Ti at the Σ3 (112)[1-10] symmetric tilt grain boundary in fcc Cu, one solute atom per 0.63 nm² by DFT-r2SCAN (remark: not checked against measurements) => E(solute at its most stable site on either fracture surface) − E(solute on a substitutional site in bulk Cu) -0.11 eV